ordered Si₀.₅Ge₀.₅ (Pm) by r2SCAN meta-GGA => calculated width of the largest electronic gap close to EF 0.690 eV, calculated HOMO-LUMO gap 0.690 eV [lab value: Si0.5Ge0.5 (alloy, amorphous): optical gap = 1.43 eV (film, hydrogenated a-Si,Ge:H, about 50 at.% Ge, magnetron sputtered, Tauc plot)]
IrPt₄ (I4/m) by MACE-MPA-0 (machine-learned potential) (remark: without LO-TO splitting) => highest-frequency Γ mode without LO–TO splitting 161 cm⁻¹
Ge₂Al₂S₅ (P-3m1) by r2SCAN meta-GGA (remark: doubtful) => density of electronic states g(E) within roughly 0.2 eV on either side of the Fermi level 0.025 states/eV per atom
Ta₅NbS₄O₄ (Pm) by DFT (PBE) => average Nb nearest-neighbor distance 2.191 Å, average Ta nearest-neighbor distance 2.151 Å
YNbSi₄ (Amm2), neutral native Nb interstitial (Nbᵢ), 30-site supercell, all Δμ = 0 relative to the elemental phases by DFT (PBE) => defect formation energy 1.59 eV
ordered Hf₀.₅Zr₀.₅S₂ (P-3m1) by PBE+D3(BJ) => a-axis length 3.616 Å, lattice parameter c 11.47 Å
wurtzite ZnS(11-20) (P6₃mc), thickness t = 5.7 Å by HSE06@PBE => ionization energy 7.04 eV [lab value: ZnS (phase not stated): ionisation energy = 7.5 eV]
Zn3GeO4 (R3m), neutral Zn vacancy (3-fold site), 32-atom cell by DFT-LDA => calculated width of the largest electronic gap close to EF 0.574 eV, calculated HOMO-LUMO gap 0.574 eV